We ran PBEsol+DMFT on a tin substitutional on silicon in Co₂FeSi (Fm3̄m) (substitution level 1/8) and found that its long-time d-shell moment in the paramagnet (maximum over sites) is 2.526 μ_B and its maximum instantaneous local moment of a d shell is 2.727 μ_B.

We ran PBEsol+DMFT on alpha-triniobium octabromide and found that its long-time d-shell moment in the paramagnet (maximum over sites) is 0.255 μ_B, its maximum instantaneous local moment of a d shell is 1.637 μ_B and its mass enhancement m*/m is 1.272.

We ran PBEsol+DMFT on the (11-20) surface of CoAl (P3m1) (5.3 Å film) and found that its long-time d-shell moment in the paramagnet (maximum over sites) is 1.103 μ_B, its maximum instantaneous local moment of a d shell is 1.669 μ_B and its mass enhancement m*/m is 2.560.

We ran PBEsol+DMFT on the (110) surface plane of Mn₂O₈SnSr₂ (C2/m) (5.2 Å thick film) and found that its long-time d-shell moment in the paramagnet (maximum over sites) is 2.898 μ_B and its maximum instantaneous local moment of a d shell is 3.112 μ_B.

When layered perovskite O₄Sr₂V is calculated with PBEsol+DMFT, the long-time d-shell moment in the paramagnet (maximum over sites) is 0.683 μ_B and the maximum instantaneous local moment of a d shell is 1.575 μ_B.

We ran PBEsol+DMFT on a cadmium substitutional on tin in RhSn₂ (I4/mcm) (substitution level 1/16) and found that its long-time d-shell moment in the paramagnet (maximum over sites) is 0.055 μ_B and its maximum instantaneous local moment of a d shell is 1.156 μ_B.

We ran PBEsol+DMFT on a thin (101̄1)-oriented layer of In₂Ti₃ (thickness ≈ 8 Å, indexed as {411} in the underlying cubic cell, Al substituted for the outermost In) and found that its long-time d-shell moment in the paramagnet (maximum over sites) is 0.700 μ_B, its maximum instantaneous local moment of a d shell is 1.774 μ_B and its mass enhancement m*/m is 1.488.

We ran PBEsol+DMFT on a neutral vacant cesium site in Br₆Cs₂Mo (Fm3̄m) (supercell of 36 atoms) and found that its long-time d-shell moment in the paramagnet (maximum over sites) is 1.673 μ_B and its maximum instantaneous local moment of a d shell is 2.199 μ_B.

When a cadmium substitutional on manganese in BiMnO₄ (Cmmm) (substitution level 1/4) is calculated with PBEsol+DMFT, the long-time d-shell moment in the paramagnet (maximum over sites) is 3.429 μ_B and the maximum instantaneous local moment of a d shell is 3.590 μ_B.

We ran PBEsol+DMFT on Ga₂LuNi₂Sc₃ (I4mm) and found that its long-time d-shell moment in the paramagnet (maximum over sites) is 0.093 μ_B, its maximum instantaneous local moment of a d shell is 1.027 μ_B and its mass enhancement m*/m is 1.127.

We ran PBEsol+DMFT on Co₂Ni₃Pt₄ (C2/m) and found that its long-time d-shell moment in the paramagnet (maximum over sites) is 1.470 μ_B, its maximum instantaneous local moment of a d shell is 1.859 μ_B and its mass enhancement m*/m is 2.759.

When a neutral vacant chromium site in CrMo₂NPt (P4/mmm) (supercell of 30 atoms) is calculated with PBEsol+DMFT, the long-time d-shell moment in the paramagnet (maximum over sites) is 1.701 μ_B and the maximum instantaneous local moment of a d shell is 2.615 μ_B.

When a palladium substitutional on platinum in Au₃Pt (P6̄m2) (substitution level 1/9) is calculated with PBEsol+DMFT, the long-time d-shell moment in the paramagnet (maximum over sites) is 0.041 μ_B and the maximum instantaneous local moment of a d shell is 0.715 μ_B.

When Cl₆HgMnRb₂ (Fm3̄m) is calculated with PBEsol+DMFT (remark: not the ground state), the long-time d-shell moment in the paramagnet (maximum over sites) is 4.818 μ_B and the maximum instantaneous local moment of a d shell is 4.837 μ_B.

When a neutral vacant platinum site (site 3 of 4) in NiPt₉Ta₂ (P4/mmm) (supercell of 24 atoms) is calculated with PBEsol+DMFT, the long-time d-shell moment in the paramagnet (maximum over sites) is 0.821 μ_B and the maximum instantaneous local moment of a d shell is 1.081 μ_B.

When the (101) surface plane of Ni₂Si₂Sr (I4/mmm) (3.7 Å thick film) is calculated with PBEsol+DMFT, the long-time d-shell moment in the paramagnet (maximum over sites) is 0.041 μ_B, the maximum instantaneous local moment of a d shell is 0.957 μ_B and the mass enhancement m*/m is 1.085.

We ran PBEsol+DMFT on Sb substituting for Sn in CoSn2 (I4/mcm) (25% Sb) and found that its long-time d-shell moment in the paramagnet (maximum over sites) is 0.176 μ_B and its maximum instantaneous local moment of a d shell is 1.380 μ_B.

We ran PBEsol+DMFT on As substituting for Ge in L12 Ni3Ge (Pm-3m) (12.5% As) and found that its long-time d-shell moment in the paramagnet (maximum over sites) is 0.072 μ_B and its maximum instantaneous local moment of a d shell is 1.004 μ_B.

When B2 RuTi is calculated with PBEsol+DMFT, the long-time d-shell moment in the paramagnet (maximum over sites) is 0.000 μ_B and the maximum instantaneous local moment of a d shell is 1.555 μ_B.

We ran PBEsol+DMFT on MnCu2Ga (Fm-3m) and found that its long-time d-shell moment in the paramagnet (maximum over sites) is 3.355 μ_B and its maximum instantaneous local moment of a d shell is 3.524 μ_B.

We ran PBEsol+DMFT on FeMn₄Ti₅ (P4/mmm) and found that its long-time d-shell moment in the paramagnet (maximum over sites) is 0.683 μ_B, its maximum instantaneous local moment of a d shell is 2.092 μ_B and its mass enhancement m*/m is 1.583.

We ran PBEsol+DMFT on a silicon substitutional on aluminum (site 2 of 4) in Al₈Hf₃Nb (Cm) (substitution level 1/24) and found that its long-time d-shell moment in the paramagnet (maximum over sites) is 0.126 μ_B and its maximum instantaneous local moment of a d shell is 1.746 μ_B.

We ran PBEsol+DMFT on the (110) surface of Ru2AuAl3 (P4/mmm) (4.3 Å film) and found that its long-time d-shell moment in the paramagnet (maximum over sites) is 0.220 μ_B, its maximum instantaneous local moment of a d shell is 1.437 μ_B and its mass enhancement m*/m is 1.236.

When Ag substituting for Cu in Cu2MnGeSe4 (I-42m) (1 in 8) is calculated with PBEsol+DMFT, the long-time d-shell moment in the paramagnet (maximum over sites) is 4.387 μ_B and the maximum instantaneous local moment of a d shell is 4.439 μ_B.

We ran PBEsol+DMFT on S₂Se₂VZr (P2/m) and found that its long-time d-shell moment in the paramagnet (maximum over sites) is 1.043 μ_B, its maximum instantaneous local moment of a d shell is 1.961 μ_B and its mass enhancement m*/m is 1.843.

When Co₄PSi₃Y₂ (P4mm) is calculated with PBEsol+DMFT, the long-time d-shell moment in the paramagnet (maximum over sites) is 0.245 μ_B and the maximum instantaneous local moment of a d shell is 1.380 μ_B.

We ran PBEsol+DMFT on AgPRuSr (P4/nmm) and found that its long-time d-shell moment in the paramagnet (maximum over sites) is 0.046 μ_B and its maximum instantaneous local moment of a d shell is 1.417 μ_B.

We ran PBEsol+DMFT on Co₂PtW (Cmcm) and found that its long-time d-shell moment in the paramagnet (maximum over sites) is 0.234 μ_B, its maximum instantaneous local moment of a d shell is 1.473 μ_B and its mass enhancement m*/m is 1.367.

When the (110) surface plane of AlCu₂Mn Heusler alloy (Fm3̄m) (6.2 Å thick film) is calculated with PBEsol+DMFT, the long-time d-shell moment in the paramagnet (maximum over sites) is 3.640 μ_B and the maximum instantaneous local moment of a d shell is 3.752 μ_B.

We ran PBEsol+DMFT on A15 triniobium aluminide (Pm3̄n) and found that its long-time d-shell moment in the paramagnet (maximum over sites) is 0.177 μ_B, its maximum instantaneous local moment of a d shell is 1.742 μ_B and its mass enhancement m*/m is 1.135.

When an antimony substitutional on manganese in MnNi₃S₄ (P4̄3m) (substitution level 1/4) is calculated with PBEsol+DMFT, the long-time d-shell moment in the paramagnet (maximum over sites) is 0.270 μ_B and the maximum instantaneous local moment of a d shell is 2.004 μ_B.

When the (110) surface of Cs2Rh2NiS4 (Fmmm) (5.1 Å film) is calculated with PBEsol+DMFT, the long-time d-shell moment in the paramagnet (maximum over sites) is 0.430 μ_B and the maximum instantaneous local moment of a d shell is 1.273 μ_B.